With r²SCAN+U, we obtain for the (010) nickel(II) pyrovanadate surface [P2$_1$/c, No. 14] (top layer O (out of Ni$_2$O$_5$), then V, O, Ni$_2$O$_4$ (out of Ni$_2$O$_5$) and O) a surface energy σ of 0.7 J/m^2.
Calculations on the (10-10) CaAuP surface [P6$_3$/mmc, No. 194] (top layer AuP, then 2 Ca) with r2SCAN yield a direction-averaged surface stress (tensile positive) of -0.9 N/m.
Calculations on the (10-10) Zr$_5$Al$_4$ surface [P6$_3$/mcm, No. 193] (top layer Al, then Zr) with r2SCAN yield a direction-averaged surface stress (tensile positive) of 1.4 N/m.
Calculations on the (0001) InSbSe$_2$ surface [R-3m, No. 166] (top layer a half-occupied layer of In, then Se) with r²SCAN+rVV10 yield a surface energy σ of 0.3 J/m^2.
Calculations on FeO$_3$ [C2/m, No. 12] with r²SCAN+U+rVV10 yield a formation energy per atom of -0.8 eV per atom.
Calculations on a neutral Y monovacancy in YSn$_2$ [Cmcm, No. 63] (Y-rich) with r2SCAN yield a formation energy E$_f$ of 3.6 eV.
With r²SCAN+rVV10 with HSE06 band edges, we obtain for In on Mg's site in AgMg2InTe4 [I-42m] a number of unpaired electrons in the +1 charge state of 0.00, a number of unpaired electrons in the 0 charge state of 1 and a number of unpaired electrons in the -1 charge state of 0.00.
With HSE06, we obtain for N on O's site next to Si on Ga's site in beta-Ga2O3 [C2/m] an association energy ((N$_{O}$-Si$_{Ga}$)$^{2+}$ from N$_{O}^{+}$ + Si$_{Ga}^{+}$, energy cost of separating the pair) of -0.76 eV, an association energy ((N$_{O}$-Si$_{Ga}$)$^{+}$ from N$_{O}^{0}$ + Si$_{Ga}^{+}$, energy cost of separating the pair) of -0.10 eV and an association energy ((N$_{O}$-Si$_{Ga}$)$^{0}$ from N$_{O}^{-}$ + Si$_{Ga}^{+}$, energy cost of separating the pair) of 0.47 eV.
Calculations on a substitutional La impurity at the Ba site in BaGeSiS$_4$ [P2$_1$/m, No. 11] (in the growth that favours it most) with r²SCAN+rVV10 with HSE06 band edges (remark: further charges may be stable) yield an E$_f$(q = +1, E$_F$ = E$_{VBM}$) of -0.83 eV.
With HSE06, we obtain for an O monovacancy in TmAcWO$_6$ [P312, No. 149] (remark: further charges may be stable; 4f levels left out) a double donor level (+/2+) above E$_v$ of 3.59 eV, a double donor level (+/2+) below E$_c$ of 1.09 eV, a donor level (0/+) above E$_v$ of 3.82 eV and a donor level (0/+) below E$_c$ of 0.86 eV.
Calculations on the Al-Ti pair (Al$_{Hf}$–Ti$_{Hf}$) in hafnium zirconate [Pc, No. 7] (an ordered alloy) with HSE06 (remark: Al_Hf–Ti_Hf(+1) can rearrange into a lower defect; Al_Hf–Ti_Hf can rearrange into a lower defect; the host may rearrange around Al_Hf–Ti_Hf(+1)) yield an association energy ((Al$_{Hf}$-Ti$_{Hf}$)$^{+}$ from Al$_{Hf}^{0}$ + Ti$_{Hf}^{+}$, energy cost of separating the pair) of 0.31 eV.
With r2SCAN, we obtain for the (10-10) NiAs-type AuSn surface (top layer Sn, then 2 Au) an electron work function of 4.3 eV.